LuGeF$_{7}$ (P2$_{1}$2$_{1}$2$_{1}$); r2SCAN, of the electrons alone, at long wavelengths; refractive index: 1.494; birefringence: 0.007
SrCd$_{3}$ (Cmcm); r2SCAN; net moment: 0.00 μB per atom
Nb$_{2}$MoB (Cmcm); r2SCAN; net moment: 0.00 μB per atom
La$_{2}$SnS$_{4}$ (I$\bar{4}$2d); r2SCAN; volume: 24.1 Å³ per atom
barium dititanate (BaTi$_{2}$O$_{5}$) (Cmm2); r2SCAN; net moment: 0.00 μB per atom
M'-lutetium tantalate (P2/c); r2SCAN; density: 9.73 g/cm³; energy above competing phases: -63 meV/atom; cohesive energy: 7.43 eV/atom [measured: LuTaO4 (phase not stated): density 9.75 g/cm³]
NbVS$_{4}$Br$_{4}$ (C2); r2SCAN+rVV10 (remark: without LO-TO splitting); top optical phonon: 606 cm⁻¹
stibioclaudetite (SbAsO$_{3}$); r2SCAN+D4, averaged at 300 K; mean hole mass: 3.38 mₑ
Li$_{6}$Mg$_{2}$Si$_{3}$ (Immm); r2SCAN; computed band gap: 0.00 eV
Cu3Se2 (P-421m); rev-vdW-DF2; density: 6.60 g/cm³; energy above competing phases: -27 meV/atom; states at Fermi level: 1.12 per eV per atom [measured: density 6.59 g/cm³ (umangite, X-ray density)]
Dy$_{2}$NiAs$_{2}$ (R$\bar{3}$m); PBEsol, at 300 K with vibrations; volume at 300 K with vibrations by PBEsol: 20.02 Å³ per atom
NaMoF$_{6}$ (C2/m); r2SCAN+U (remark: the magnetic order is undecided); net moment: 0.12 μB per atom